Computed values

crystal	space group	case	theory	remark	result
parallel bilayer of Bi2SeTe2 in AbCaB AbCaB stacking	-	sites labeled bottom to top, uppercase for anions and lowercase for cations	LDA	not checked against measurements	energy relative to AbCaB CaBcA stacking 54.48 meV per unit cell; perpendicular distance between facing atomic planes of neighbouring layers 2.966 Å; interlayer shear mode of rigid layers 9.5 cm-1; interlayer breathing mode frequency in the rigid-layer approximation 20.8 cm-1
threefold-coordinated Ge with a dangling bond, bonded to two Ge and one Si, near the interface of SiO₂ on strain-relaxed Si₀.₂₅Ge₀.₇₅(001)	-	0.5 Å into the Si0.25Ge0.75 from interface 2, total charge 0, reaction: Ge• + HCl → Ge-Cl + H	r2SCAN+rVV10	one path at one site in one model; not checked against measurements	reaction energy 1.14 eV
α-Al₂O₃	R3̄c, rhombohedral	pair made of an interstitial H atom and substitutional Ga on the Al site, total magnetic moment 0 μB for q = +1 and 1 μB for q = 0, metastable configuration at q = +1	HISS	one charge is never the lowest (negative U); one vibration describes it poorly; from an extrapolated curve; such barriers missed their lab check, and real ones can be far lower	classical electron trapping barrier from configuration-coordinate potential energy curves, defect charge +1 before capture 0.30 eV; activation barrier for capture of an electron at charge +1, Marcus model 0.18 eV
monoclinic ZrO2	P21/c	Hf on Zr's site next to Nb on Zr's site, charge -1, spin 1, about C1 symmetry, nucleus: Nb with 7 O at 2.11 to 2.28 Å, part of the defect and with the most spin	r2SCAN on HSE06 geometries	-	net unpaired spin inside the atomic Voronoi polyhedron 1.393 electrons